First-principles data

BaMgNiF<sub>6</sub> in #163 was studied in r2SCAN+U, where its n(Ba 5p) per atom summed over filled states equals 6.0, its occupied Ba 5p band center relative to the valence band maximum equals -9.54 eV, its n(Ni 3d) per atom summed over filled states equals 8.1, its occupied Ni 3d band center relative to the valence band maximum equals -1.36 eV, its n(F 2p) per atom summed over filled states equals 5.8 and its occupied F 2p band center relative to the valence band maximum equals -2.60 eV.
Within r2SCAN+rVV10, the rubidium potassium thallium bromide RbK₂Tl₃Br₆ in C2/m, No. 12 is found to have a n(Rb 4p) per atom summed over filled states of 6.0, an occupied Rb 4p band center relative to the valence band maximum of -9.45 eV, a n(K 3p) per atom summed over filled states of 6.0, an occupied K 3p band center relative to the valence band maximum of -12.23 eV, a n(Tl 6s) per atom summed over filled states of 2.0 and an occupied Tl 6s band center relative to the valence band maximum of -3.29 eV.
Within r2SCAN+U, Fr2KVF6 in R-3m is found to have a n(K 3p) per atom summed over filled states of 6.0, an occupied K 3p band center relative to the valence band maximum of -12.96 eV, a n(V 3d) per atom summed over filled states of 2.9, an occupied V 3d band center relative to the valence band maximum of -2.26 eV, a n(F 2p) per atom summed over filled states of 5.7 and an occupied F 2p band center relative to the valence band maximum of -4.35 eV.
Bi<sub>2</sub>MgInO<sub>6</sub> in #146 was studied in r2SCAN meta-GGA, where its n(Bi 6s) per atom summed over filled states equals 1.6, its occupied Bi 6s band center relative to the valence band maximum equals -8.56 eV, its n(Bi 6p) per atom summed over filled states equals 1.3, its occupied Bi 6p band center relative to the valence band maximum equals -3.99 eV, its n(In 5s) per atom summed over filled states equals 0.5 and its occupied In 5s band center relative to the valence band maximum equals -5.54 eV.